DFT results

1. wurtzite GaN with Nd on 25% of the cation sites, stress-free, one quasi-random Ga36Nd12N48 cell: r²SCAN+rVV10 average effective coordination number of Ga 3.9, average bond length of Ga 1.970 Å, average effective coordination number of Nd 4.0, average bond length of Nd 2.317 Å, average effective coordination number of N 3.5, average bond length of N 1.999 Å
2. amorphous In-Zn oxide (In:Zn = 1:5), Zn atom (bonded to 4 O; 2.36 Å from the defect) at interstitial H (charge -1; as H on metal; nearest metals Zn at 1.6 Å, Zn at 1.9 Å, Zn at 2.4 Å, Zn at 2.4 Å and Zn at 2.9 Å): LAK on r²SCAN geometries (remark: such values missed their lab check; a learned potential made the glass; usually not the lowest form at this charge) C_Q (e²qQ/h) of ⁶⁷Zn 24.3 MHz
3. the gas-phase ligand exchange IrH(CO)4 + AlCl3 → IrCl(CO)4 + AlHCl2: collision-limit rate theory on CCSD(T)//ωB97X-D3(BJ) (remark: not checked against measurements; no saddle was found, and the real rate may be far lower; one step's saddle wasn't found in DFT) upper limit to log₁₀ k at 100 °C (high-pressure limit, k in cm³ molecule⁻¹ s⁻¹) -30.4, upper limit to log₁₀ k at 200 °C (high-pressure limit, k in cm³ molecule⁻¹ s⁻¹) -25.9, upper limit to log₁₀ k at 300 °C (high-pressure limit, k in cm³ molecule⁻¹ s⁻¹) -22.9, upper limit to log₁₀ k at 400 °C (high-pressure limit, k in cm³ molecule⁻¹ s⁻¹) -20.8
4. parallel bilayer of HfS2 on H-MoTe2 sliding from AbA BcA to AbA CaB stacking, sites lettered from the bottom, anions in capitals, strained to a common lattice: optB86b-vdW (remark: not checked against measurements; rough, as the gap is nearly or fully closed) change in the electrostatic potential jump, upper minus lower vacuum 8.1 mV, 2D switchable OOP polarization (half the absolute change in dipole moment per area) 0.036 pC/m